{"formula": "orthorhombic ordered Rb0.6Li0.4I", "sg": "Immm, orthorhombic", "case": "(010) face, 6.1 Å film", "xc": "PBEsol", "ionization energy [eV]": 5.5}
{"formula": "AsP5", "case": "Sb_{P} center (site 2 of 5) in a sheet, 1 in 25", "xc": "TASK", "remark": "doubtful", "ionization energy [eV]": 5.2}
{"formula": "Ca2CdO3", "case": "(001) film, about 10 Å thick ({110} on the underlying cubic axes)", "xc": "PBEsol+D4", "ionization energy [eV]": 3.5}
{"formula": "monoclinic aluminum telluride (Al2Te3)", "sg": "Cc, monoclinic", "case": "(010) face, 19.0 Å film", "xc": "rev-vdW-DF2", "ionization energy [eV]": 5.2}
{"formula": "cubic CuMgP", "sg": "F-43m, cubic", "case": "(110) face, 10.2 Å film", "xc": "N12-SX", "ionization energy [eV]": 4.0}
{"formula": "Cd2SSe", "sg": "Pmmn", "case": "(100) surface, 7.8 Å film", "xc": "HSE06", "ionization energy [eV]": 5.6}
{"formula": "tetragonal InBa2O3Br", "sg": "P4/nmm, tetragonal", "case": "(100) face, 10.6 Å film", "xc": "N12-SX", "ionization energy [eV]": 5.2}
{"formula": "tetragonal potassium manganese chloride (KMnCl3)", "sg": "P4/mbm, tetragonal", "case": "(100) face, 10.3 Å film", "xc": "HSE06", "remark": "not the ground state", "ionization energy [eV]": 6.8}
{"formula": "trigonal ordered K0.5Na0.5CuTe", "sg": "P-3m1, trigonal", "case": "(11-20) face, 4.4 Å film", "xc": "SCAN+rVV10", "ionization energy [eV]": 4.3}
{"formula": "tetragonal Al2BP2As", "sg": "I-4m2, tetragonal", "case": "(100) face, 3.6 Å film", "xc": "r2SCAN", "ionization energy [eV]": 5.3}
{"formula": "monoclinic Al6P5Sb", "sg": "C2, monoclinic", "case": "(100) face, 11.8 Å film", "xc": "r2SCAN+D3(BJ)", "ionization energy [eV]": 5.5}
{"formula": "BaCaZnAs2", "sg": "Cmc21", "case": "(110) surface, 8.4 Å film", "xc": "HSE06", "ionization energy [eV]": 3.4}